DFT results

- α-cristobalite SiO2(101) slab terminated with F at an areal density of 4.9 nm⁻², etch step (*O)3SiF + H2O(g) → (*O)2SiF(OH) + *OH (H2O breaking the Si-O back bond), 1.63 nm² surface cell: transition-state theory on r2SCAN+rVV10 (remark: this method missed its lab check on barriers) log10 of the rate of crossing the barrier in s⁻¹ (from the gas at 1 Torr, per free site, 25 °C) -12.5, log10 of the rate of crossing the barrier in s⁻¹ (from the gas at 1 Torr, per free site, 250 °C) -6.2, log10 of the rate of crossing the barrier in s⁻¹ (from the gas at 1 Torr, per free site, 600 °C) -2.7, log10 of the rate constant of crossing the barrier in s⁻¹ (from the adsorbed state, 25 °C) -8.2, log10 of the rate constant of crossing the barrier in s⁻¹ (from the adsorbed state, 250 °C) 0.1, log10 of the rate constant of crossing the barrier in s⁻¹ (from the adsorbed state, 600 °C) 4.5
- clean Si(001)-(2×1) surface, ε_xx = ε_yy = +1.5%, reaction Si2H6(g) → Si2H5* + H* (dissociative adsorption) at the two atoms of one dimer (bare Si and bare Si), 2.44 nm² surface cell: transition-state theory on r2SCAN+rVV10 (remark: this method missed its lab check on barriers) log10 of the rate of crossing the barrier in s⁻¹ (from the gas at 1 Torr, per free site, 400 °C) 4.2, log10 of the rate of crossing the barrier in s⁻¹ (from the gas at 1 Torr, per free site, 600 °C) 3.6, log10 of the rate of crossing the barrier in s⁻¹ (from the gas at 1 Torr, per free site, 800 °C) 3.2, log10 of the rate of crossing the barrier in s⁻¹ (from the gas at 1 Torr, per free site, 1000 °C) 3.0, log10 of the rate constant of crossing the barrier in s⁻¹ (from the adsorbed state, 400 °C) 10.6, log10 of the rate constant of crossing the barrier in s⁻¹ (from the adsorbed state, 600 °C) 10.8